First-principles data

[r²SCAN + T-matrix and Boltzmann transport] wurtzite AlN, Co interstitial defect, RTA at 300 K, q = +1, S = 2/2, n_def = 1×10²⁰ cm⁻³, without phonon–carrier scattering (remark: this method missed its lab check on dopants that give free carriers; the defect's scattering is probably a little low; leaves out scattering by the defect's spin or reorientation): phonon frequency at 50% cumulative lattice thermal conductivity = 3.3 THz, phonon mean free path ℓ at which the normalised accumulated κ is 50% = 420 nm
[r²SCAN + T-matrix and Boltzmann transport] monoclinic HfO2 (P21/c), Ni on Hf's site, charge -2, 2 unpaired electrons, no free-carrier scattering, 1e20 defects/cm³, 300 K, relaxation-time approximation (remark: this method missed its lab check on dopants that give free carriers; the defect's scattering is probably a little low; leaves out scattering by the defect's spin or reorientation; the host's anharmonic force constants fit less well than usual): phonon frequency at 50% cumulative lattice thermal conductivity = 2.2 THz, phonon mean free path ℓ at which the normalised accumulated κ is 50% = 39 nm
[HSE06 (partly with r²SCAN force constants) + T-matrix and Boltzmann transport] baddeleyite (ZrO₂), Ni interstitial defect, charge state +2, free-carrier scattering neglected, defect concentration 1 × 10²⁰ cm⁻³, T = 300 K, RTA (remark: the same calculation in r2SCAN missed its lab check on dopants that give free carriers; the defect's scattering is probably a little low; the host's anharmonic force constants fit less well than usual): phonon frequency at 50% cumulative lattice thermal conductivity = 2.7 THz, phonon mean free path ℓ at which the normalised accumulated κ is 50% = 27 nm
[PBEsol (partly with r²SCAN force constants) + T-matrix and Boltzmann transport] β-Si₃N₄, Zn interstitial defect, defect charge q = 0, n_def = 1 × 10^20 cm^-3, T = 300 K, RTA solution (remark: the same calculation in r2SCAN missed its lab check; this method makes the pure crystal's conductivity far too high; rough, as an atom is too loosely held to be harmonic): phonon frequency at 50% cumulative lattice thermal conductivity = 4.1 THz, phonon mean free path ℓ at which the normalised accumulated κ is 50% = 160 nm
[r²SCAN + T-matrix and Boltzmann transport] ZB GaAs, Ta at the Ga position, charge state +2, free-carrier scattering neglected, defect concentration 1 × 10²⁰ cm⁻³, T = 300 K, RTA (remark: this method missed its lab check on dopants that give free carriers; the defect's scattering is probably a little low): phonon frequency at 50% cumulative lattice thermal conductivity = 1.3 THz, phonon mean free path ℓ at which the normalised accumulated κ is 50% = 180 nm
[r²SCAN + T-matrix and Boltzmann transport] c-BP, Ni interstitial defect, 1 × 10²⁰ cm⁻³ defects in the +1 charge state, 1 unpaired electron each, at 300 K in the relaxation time approximation, excluding scattering by free carriers (remark: this method missed its lab check on dopants that give free carriers; leaves out scattering by the defect's spin or reorientation; sensitive to a small gap between the defect's levels): phonon frequency at 50% cumulative lattice thermal conductivity = 6.4 THz, phonon mean free path ℓ at which the normalised accumulated κ is 50% = 98 nm
[PBEsol (partly with r²SCAN force constants) + T-matrix and Boltzmann transport] 4H-SiC, N interstitial defect, 4H phase at 300 K, 1 × 10^20 cm^-3 of defects with charge -1, in the relaxation time approximation, ignoring scattering by free carriers (remark: the same calculation in r2SCAN missed its lab check on dopants that give free carriers; the defect's scattering is probably a little low; from a small supercell, whose images affect the defect strongly): phonon frequency at 50% cumulative lattice thermal conductivity = 2.6 THz, phonon mean free path ℓ at which the normalised accumulated κ is 50% = 450 nm
[PBEsol (partly with r²SCAN force constants) + T-matrix and Boltzmann transport] wurtzite GaN (P6₃mc, no. 186), As interstitial defect, charge state +3, free-carrier scattering neglected, defect concentration 1 × 10²⁰ cm⁻³, T = 300 K, RTA (remark: the same calculation in r2SCAN missed its lab check on dopants that give free carriers; the defect's scattering is probably a little low; rough, as an atom is too loosely held to be harmonic): phonon frequency at 50% cumulative lattice thermal conductivity = 1.8 THz, phonon mean free path ℓ at which the normalised accumulated κ is 50% = 590 nm
[PBEsol (partly with r²SCAN force constants) + T-matrix and Boltzmann transport] zinc-blende ZnSe (F-43m), Sb on Zn's site, charge +1, no free-carrier scattering, 1e20 defects/cm³, 300 K, relaxation-time approximation (remark: the same calculation in r2SCAN missed its lab check on dopants that give free carriers; the defect's scattering is probably a little low; from a small supercell, whose images affect the defect strongly): phonon frequency at 50% cumulative lattice thermal conductivity = 1.7 THz, phonon mean free path ℓ at which the normalised accumulated κ is 50% = 59 nm
[r²SCAN + T-matrix and Boltzmann transport] c-Si, Ba at a substitutional site, q = +1, spin 1/2, with off-center relaxation of Ba, defects at 1×10²⁶ m⁻³, 300 K, single-mode relaxation-time approximation, phonon-electron scattering omitted (remark: this method missed its lab check on dopants that give free carriers; leaves out scattering by the defect's spin or reorientation; rough, as an atom is too loosely held to be harmonic): phonon frequency at 50% cumulative lattice thermal conductivity = 3.1 THz, phonon mean free path ℓ at which the normalised accumulated κ is 50% = 47 nm
[r²SCAN + T-matrix and Boltzmann transport] zinc telluride (ZnTe) (F4̄3m, no. 216), P at the Zn position, charge state +1, free-carrier scattering neglected, defect concentration 1 × 10²⁰ cm⁻³, T = 300 K, RTA (remark: this method missed its lab check on dopants that give free carriers; the defect's scattering is probably a little low): phonon frequency at 50% cumulative lattice thermal conductivity = 1.5 THz, phonon mean free path ℓ at which the normalised accumulated κ is 50% = 69 nm